[DFT (LDA)] (100) ZrNi2Cu surface (I4/mmm, No. 139), 3.8 Å thick film: density of states within about 0.2 eV of the Fermi level = 1.127 states/eV per atom
[DFT (r2SCAN)] (10-10) NiCuSb2 surface (P-3m1, No. 164), 14.0 Å thick film: density of states within about 0.2 eV of the Fermi level = 0.384 states/eV per atom
[BEEF-vdW] (100) LaRh4In6 surface (I-42m, No. 121), 10.3 Å thick film: density of states within about 0.2 eV of the Fermi level = 0.717 states/eV per atom
[hybrid DFT (HSE06)] (001) SrZn surface (Pnma, No. 62), 12.4 Å thick film (remark: doubtful): density of states within about 0.2 eV of the Fermi level = 0.676 states/eV per atom
[DFT-PBEsol] CaPdZnGa (R3m), (11-20) surface, 8.7 Å film: density of states within about 0.2 eV of the Fermi level = 0.674 states/eV per atom
[DFT (r2SCAN)] La5ScZn4, slab cut parallel to the (110) plane, about 8 Å thick, with mercury in place of the outermost zinc: density of states within about 0.2 eV of the Fermi level = 1.017 states/eV per atom
[DFT (r2SCAN)] (100) Nb2CuSi2 surface (Immm, No. 71), 12.8 Å thick film: density of states within about 0.2 eV of the Fermi level = 0.435 states/eV per atom
[hybrid DFT (HSE06)] TiPd4 (I4/m), (110) surface, 8.7 Å film: density of states within about 0.2 eV of the Fermi level = 0.498 states/eV per atom